r²SCAN+rVV10 run on Cu₄Zn₄AsP₃ (P4̄3m, No. 215), (001) biaxial strain, ε∥ = +3%, ε⊥ = 0 finished: density of states within about 0.4 eV of the Fermi level = 0.063 states/eV per atom, mean in-plane stress, positive in tension = 5.569 GPa